Task: estimate the SevenNet-0 (machine-learned potential) result for ordered Ba₀.₅Ca₀.₅F₂ (R-3m, rhombohedral).
Answer: bulk modulus 62 GPa

Q: What does r2SCAN give for ordered CuCl₀.₅Br₀.₅ (P3m1, trigonal)?
A: The energy of formation is -0.48 eV/atom.

Q: What does PET-OMat-S (machine-learned potential) give for Ag₇Mg (P-6m2, hexagonal)?
A: The shear modulus (Hill average) is 24.91 GPa, the Young's modulus (Hill average) is 68.00 GPa, the elastic constant C11 is 116.5 GPa, the elastic constant C12 is 70.57 GPa, the elastic constant C13 is 60.94 GPa and the elastic constant C33 is 138.2 GPa.

Q: What does PBE give for Zn₇S₂Se₅ (R3m, rhombohedral) (+2.25% [0001] uniaxial strain, lateral dimensions fixed)?
A: The energy relative to the unstrained cell is 3.562 meV/atom and the uniaxial stress, positive in tension is 2.443 GPa.

Q: What does PBE give for BaCo2CN (Fmmm) (-1.5% biaxial strain in the (001) plane)?
A: The density of states within about 0.2 eV of the Fermi level is 0.545 states/eV per atom, the energy relative to the unstrained cell is 10.45 meV/atom and the mean in-plane stress, positive in tension is -6.601 GPa.

Task: estimate the PBEsol result for S (P3₁21, trigonal) (remark: doubtful).
Answer: lowest optical phonon at the zone centre (negative if imaginary) 109.6 cm⁻¹

Q: What does TPSS give for ordered Sc₀.₇₅Ga₀.₂₅N (R-3m, rhombohedral)?
A: The computed smallest direct gap is 1.601 eV.

Q: What does LDA give for AlBN₂ (P-3m1, trigonal) (under 8 GPa)?
A: The computed smallest direct gap is 1.140 eV.

Q: What does PBEsol give for ordered Na₀.₅Li₀.₅NbO₃ (R3, rhombohedral) ((11-20) biaxial strain, ε = +1.5%)?
A: The lattice constant c is 15.04 Å, the density is 4.264 g/cm³, the mean distance to the nearest neighbour is 1.961 Å, the shortest distance from Li to its first shell of neighbours is 2.173 Å, the longest distance from Li to its first shell of neighbours is 2.352 Å and the strain normal to the (11-20) plane is -0.950 %.

Task: estimate the PBEsol result for Ru2Ni3Zn (P4/mmm) (remark: doubtful).
Answer: energy of formation 0.02 eV/atom

Task: estimate the PBE result for ordered In₀.₅Ga₀.₅P₀.₅Sb₀.₅ (Pmm2, orthorhombic) (under biaxial strain of -2.4% in the (001) plane, other dimensions fixed).
Answer: lowest optical phonon at the zone centre (negative if imaginary) 43.54 cm⁻¹

Q: What does GFN1-xTB (tight binding) give for ordered Sn₀.₁₂₅Si₀.₃₇₅Ge₀.₅ (Cm, monoclinic) (ordered, space group Cm, 42% unlike pairs)?
A: The energy relative to the Cm order with 33% unlike pairs is -6.715 meV/atom.

Task: estimate the PET-MAD-S 1.6 (machine-learned potential) result for Zn2SeTe (P-4m2) (+1% biaxial strain in the (100) plane).
Answer: volume 25.9 Å³/atom

Task: estimate the PBE result for a sheet of SnGeO4.
Answer: computed smallest direct gap 2.887 eV

Task: estimate the HSE06@PBE result for PbGeO₂ (Pnma, orthorhombic) (same cell size and shape as CdGeO₂).
Answer: computed band gap 1.44 eV

Task: estimate the PBE result for ordered GaP₀.₅As₀.₂₅Sb₀.₂₅ (I-4, tetragonal).
Answer: computed smallest direct gap 0.810 eV

Task: estimate the r2SCAN result for RbNbO₃ (Pm-3m, cubic).
Answer: mean electron mass 0.42 m_e

Task: estimate the PBE result for Ba₂SnPbO₆ (Fm-3m, cubic) ((001) biaxial strain, ε = -2%).
Answer: energy relative to the unstrained cell 10.79 meV/atom and mean in-plane stress, positive in tension -5.561 GPa

Task: estimate the CHGNet 0.3.0 (machine-learned potential) result for Re2MoO9 (Cmmm).
Answer: bulk modulus 142 GPa

Task: estimate the MACE-MPA-0 (machine-learned potential) result for RuIr₃GeSi₃ (R3, rhombohedral) (remark: without LO-TO splitting).
Answer: top optical phonon 338 cm-1

Q: What does PBEsol give for CsMn₂P₂ (I4/mmm, tetragonal) ((001) biaxial strain, ε = -0.8%)?
A: The strain normal to the (001) plane is 0.621 %.

Q: What does PBEsol give for Ga₅BAs₆ (P3m1, trigonal) ((10-10) biaxial strain, ε = -1.5%) (remark: doubtful)?
A: The energy relative to the unstrained cell is 4.715 meV/atom.

Task: estimate the PET-OMAD-S (machine-learned potential) result for ScBN₂ (P4/mmm, tetragonal) (remark: without LO-TO splitting).
Answer: top optical phonon 745 cm-1

Q: What does HSE06+D3(BJ) give for a two-dimensional structure of BiSbN₂F₂ (same cell size and shape as BiAsN₂F₂)?
A: The computed band gap is 2.55 eV.